Computed values

1. orthorhombic TiTaW₁₄ (#65): r2SCAN meta-GGA reflectance at 450 nm 52 %, reflectance at 550 nm 54 %, reflectance at 633 nm 58 %, reflectance at 650 nm 59 %
2. C33H34BLiN2O6 (P1): r2SCAN+rVV10 avg. Bader vol. (Li) 3.0 Å3, avg. Bader vol. (B) 1.5 Å3, avg. Bader vol. (C) 10.3 Å3, avg. Bader vol. (O) 16.0 Å3, avg. Bader vol. (N) 11.6 Å3, avg. Bader vol. (H) 6.7 Å3